* orthorhombic Ru3AlB2 (#25), spin-orbit: if heavy: isotropic Eliashberg theory in r2SCAN r2SCAN-based isotropic Migdal–Eliashberg critical temperature corrected for spin-orbit interaction where applicable 0.0 K